According to r2SCAN with a full core hole, the mean spectrum of 32 random O atoms in amorphous InGaZnO4 of low density (4.75 g/cm³) (defect-free, 1 eV broadening, energy scale calibrated to ZnO's measured peak) (remark: such values missed their lab check; a learned potential made the glass) has an onset of the O K-edge absorption (where the cross-section reaches 0.25 Mb) of 531.75 eV, a centroid of the O K-edge absorption (over 528 to 548 eV) of 538.51 eV and a peak energy of the O K-edge absorption (the only peak) of 534.6 eV.
According to r2SCAN with a full core hole, an O atom (neighbours Ga at 1.89 Å (which has 4 O), Zn at 2.04 Å (4 O), In at 2.13 Å (6 O), In at 2.44 Å (6 O)) in a-InGaZnO (In:Ga:Zn = 5:1:6) (quenched structure 1, no defects, broadening of 1 eV, energy axis shifted so the ZnO peak matches experiment) (remark: such values missed their lab check; a learned potential made the glass) has an onset of the O K-edge absorption (where the cross-section reaches 0.25 Mb) of 532.16 eV, a centroid of the O K-edge absorption (over 528 to 548 eV) of 538.41 eV, a peak energy of the O K-edge absorption (1st of 3 peaks) of 534.2 eV, a peak energy of the O K-edge absorption (2nd of 3 peaks) of 537.2 eV and a peak energy of the O K-edge absorption (3rd of 3 peaks) of 543.6 eV.
At the r2SCAN with half a core hole level, the O atom (of those within 4 Å) whose 1s level changes most at an O vacancy (charge 0) in a-InGaZnO (In:Ga:Zn = 1:3:2) (remark: such values missed their lab check; a learned potential made the glass) shows an onset of the O K-edge absorption (where the cross-section reaches 0.25 Mb, with 1 eV broadening, calibrated to ZnO's measured peak, mean over the 3 sites where it's bonded to 1 In and 2 Ga) of 531.83 eV, an onset of the O K-edge absorption (where the cross-section reaches 0.25 Mb, with 1 eV broadening, calibrated to ZnO's measured peak, mean over the 3 sites where it's bonded to 1 In, 2 Ga and 1 Zn) of 532.01 eV, a centroid of the O K-edge absorption (over 528 to 548 eV, with 1 eV broadening, calibrated to ZnO's measured peak, mean over 16 sites) of 538.99 eV, a centroid of the O K-edge absorption (over 528 to 548 eV, with 1 eV broadening, calibrated to ZnO's measured peak, lowest of 16 sites) of 538.56 eV, a centroid of the O K-edge absorption (over 528 to 548 eV, with 1 eV broadening, calibrated to ZnO's measured peak, highest of 16 sites) of 539.28 eV and a scatter (1σ) of the centroid of the O K-edge absorption (over 16 sites) of 0.22 eV.
According to LAK with a full core hole on r2SCAN geometries, an O atom (neighbours Zn at 1.98 Å (which has 4 O), Zn at 1.98 Å (4 O), Zn at 2.00 Å (4 O), In at 2.16 Å (6 O)) in a-InGaZnO (In:Ga:Zn = 5:1:3) (quenched structure 1, no defects, broadening of 1 eV, energy axis shifted so the ZnO peak matches experiment) (remark: such values missed their lab check; a learned potential made the glass) has an onset of the O K-edge absorption (where the cross-section reaches 0.25 Mb) of 531.84 eV, a centroid of the O K-edge absorption (over 528 to 548 eV) of 538.41 eV, a peak energy of the O K-edge absorption (1st of 2 peaks) of 534.7 eV and a peak energy of the O K-edge absorption (2nd of 2 peaks) of 537.1 eV.